Simulation summary

Mg3La (No. 139)
functional: PBEsol
resistivity at 300 K: 52.5 μΩ cm

LaBiO2Te (No. 107), lattice parameters set to LaYO2Te values
functional: PBEsol
lowest optical phonon at the zone centre (negative if imaginary): 65.70 cm⁻¹

In4N3As (No. 156), uniaxial strain ε = -2.4% along [0001]
functional: LDA
calculated band gap: 0.00 eV

AlB2-type BaGa2
functional: optB88-vdW
volume: 28.9 Å³/atom

SrCdSi (No. 194)
functional: optB86b-vdW
density of states within about 0.2 eV of the Fermi level: 0.164 states/eV per atom

CsPdO6I (No. 149)
functional: PBEsol
volume: 17.4 Å³/atom

CdMgZnTe3 (Cc)
functional: PET-OMat-S (machine-learned potential)
bulk modulus: 36 GPa

Fr2WOCl5 (No. 107), +3% biaxial (001) strain at constant perpendicular cell length
functional: r²SCAN
energy relative to the unstrained cell: 4.076 meV/atom
mean in-plane stress, positive in tension: 0.588 GPa

Ti2TaNbGe4As4 (No. 107)
functional: LDA
volume: 16.2 Å³/atom

ordered AlSb0.6As0.4 (No. 8)
functional: MACE-MPA-0 (machine-learned potential)
volume: 27.0 Å³/atom

ordered AlP0.75Sb0.25 (No. 38)
functional: optPBE-vdW
volume: 23.1 Å³/atom

LiScAuAl (No. 216)
functional: PET-OMat-S (machine-learned potential)
bulk modulus: 92 GPa